bare Mo(110), reaction Hf(NMe2)4 → Hf(NMe2)3* + NMe2* (Hf(NMe2)4 = tetrakis(dimethylamido)hafnium) at a full inhibitor layer of acetylacetone (enol) (bound by Hacac → C5H7O2* + ½ H2; 3.3 per nm²), less one molecule per cell,, 1.54 nm² cell; optB88-vdW//r2SCAN+rVV10 (remark: not checked against measurements); reaction energy with the products still adsorbed, referenced to the separated reactants: -0.92 eV